Calculated properties

Task: estimate the r2SCAN+rVV10 result for YInTe2 [C2/m].
Answer: E_f -1.11 eV/atom

Q: What does DFT-r2SCAN give for AcGa [Cmcm]?
A: The E_f is -0.62 eV/atom.

Q: What does r2SCAN+rVV10 give for SrPtH2Cl8 [P-1]?
A: The E_f is -1.20 eV/atom.

Q: What does DFT-r2SCAN give for AgZn11Ga17 [Cm]?
A: The E_f is 0.10 eV/atom.

Task: estimate the r2SCAN+rVV10 result for Rb₅PuO₄ [P1̄].
Answer: E_f -1.82 eV/atom

Task: estimate the DFT-r2SCAN result for Pd3Au3InAl2 [P-62m].
Answer: E_f -0.48 eV/atom

Task: estimate the DFT-r2SCAN result for Sc6Mg5Ga [Cmmm].
Answer: E_f -0.15 eV/atom

Q: What does DFT-r2SCAN give for K₃MoO₃(PO₄) [C2/m]?
A: The E_f is -2.38 eV/atom.

Task: estimate the DFT-r2SCAN result for Tl₂PaW₃O₁₂ [R3̄m].
Answer: E_f -2.37 eV/atom

Q: What does r2SCAN+rVV10 give for KMnPuS3 [Cmcm]?
A: The E_f is -1.65 eV/atom.

Task: estimate the DFT-r2SCAN result for Ag4InGa2 [Cmmm].
Answer: E_f 0.03 eV/atom

Task: estimate the DFT-r2SCAN result for Ni₇As [Fm3̄m].
Answer: E_f -0.05 eV/atom

Q: What does DFT-r2SCAN give for CaNi₂GeP [I4mm]?
A: The E_f is -0.75 eV/atom.

Q: What does DFT-r2SCAN give for LaZn₃Si₂ [C2/m]?
A: The E_f is -0.32 eV/atom.

Q: What does DFT-r2SCAN give for MgZrAg [P4/nmm]?
A: The E_f is -0.14 eV/atom.

Task: estimate the r2SCAN+rVV10 result for C₁₀H₁₂N₄O₃ [P2₁].
Answer: E_f -0.20 eV/atom

Task: estimate the DFT-r2SCAN result for Sr₂SnN₂ [Cmce].
Answer: E_f -0.71 eV/atom

Task: estimate the DFT-r2SCAN result for Pt₂B [Pnma].
Answer: E_f -0.22 eV/atom

Q: What does DFT-r2SCAN give for VCrCo [P4/nmm]?
A: The E_f is -0.03 eV/atom.

Q: What does r2SCAN+U give for EuCu₃Mn₄O₁₂ [Im3̄]?
A: The E_f is -1.78 eV/atom.

Task: estimate the DFT-r2SCAN result for Ag₉Au₂Sn [P4/mmm].
Answer: E_f -0.02 eV/atom

Q: What does DFT-r2SCAN give for Zr4AgZn3 [P4/mmm]?
A: The E_f is -0.21 eV/atom.

Q: What does DFT-r2SCAN give for ordered Ba₀.₅Ca₀.₅OHCl [P3m1]?
A: The E_f is -2.29 eV/atom.

Task: estimate the DFT-r2SCAN result for CaMg6Ag4 [P-6m2].
Answer: E_f -0.15 eV/atom

Q: What does DFT-r2SCAN give for SrCu4Ag8 [I4/mmm]?
A: The E_f is -0.03 eV/atom.

Q: What does r2SCAN+U give for Pb₂MnPuO₆ [C2/m]?
A: The E_f is -2.08 eV/atom.

Q: What does DFT-r2SCAN give for Cu₆Zn₂Ga [C2/m]?
A: The E_f is -0.07 eV/atom.

Task: estimate the r2SCAN+rVV10 result for Cs₂PbCl₂F₂ [I4/mmm].
Answer: E_f -2.42 eV/atom

Q: What does r2SCAN+rVV10 give for YInSe₂ [R3m]?
A: The E_f is -1.48 eV/atom.

Q: What does DFT-r2SCAN give for HfNbNiSi₂ [C2/m]?
A: The E_f is -0.82 eV/atom.

Task: estimate the DFT-r2SCAN result for Y₂ZnIn₃ [Fmmm].
Answer: E_f -0.55 eV/atom

Q: What does DFT-r2SCAN give for Sc₃Co₂Si₇ [Cmmm]?
A: The E_f is -0.58 eV/atom.